DFT results

formula, symmetry, theory, result
ZnNiCoO(PO4)2, Pnma, r²SCAN+U, average QTAIM atomic volume of Zn 10.6 Å³; average QTAIM atomic volume of Ni 8.5 Å³; average QTAIM atomic volume of Co 7.1 Å³; average QTAIM atomic volume of P 2.8 Å³; average QTAIM atomic volume of O 14.0 Å³
Eu4N2HBr, R-3m, DFT-r2SCAN, Eu–N nearest-neighbor distance 2.50 angstrom; Eu–H nearest-neighbor distance 2.69 angstrom; Eu–Br nearest-neighbor distance 3.17 angstrom